crystal & symmetry & method & anisotropy field μ_0H_K calculated self-consistently with PBE [T] & hardness parameter κ (PBE, self-consistent) & theoretical maximum energy product (self-consistent PBE) [kJ/m³] & PBE magnetic polarization μ_0M [T] \\
\hline
MnTcO3 & R-3 & PBE & 11.5 & 3.74 & 34 & 0.41 \\